Task: estimate the HSE06-D3(BJ)//r2SCAN+rVV10 result for the reaction O-H* + HfCp(OMe)3 → O-Hf(OMe)3* + CpH (HfCp(OMe)3 = (cyclopentadienyl)trimethoxohafnium) at a full inhibitor layer of acetic acid (bound by AcOH + OH* → C2H3O2* + H2O; 6.7 per nm²), less one molecule per cell, on a-HfO2 slab with 6.7 surface OH per nm² (1.19 nm² periodic slab model) (remark: not checked against measurements; a surface atom is drawn up, over an unknown barrier; one patch of a glass that a learned potential made).
Answer: reaction energy with the products still adsorbed, referenced to the separated reactants -0.46 eV and ΔE_r for non-interacting reactants going to non-interacting products -0.28 eV

Q: What does r2SCAN+rVV10 give for the reaction MoF5* + H2 → MoHF4* + HF on TiN(111) with a full layer of O in the places of the next N, and H on one O in three, carrying the product of O-H* + MoF6 → O-MoF5* + HF (0.93 nm² periodic slab model) (remark: not checked against measurements)?
A: The surface reaction barrier starting from the adsorbed state is 1.47 eV, the ΔE_TS (vs. separated reactants) is 1.37 eV, the reaction energy with the products still adsorbed, referenced to the separated reactants is 0.98 eV, the ΔE_r for non-interacting reactants going to non-interacting products is 1.11 eV and the desorption energy E_des of the gas-phase product is 0.14 eV.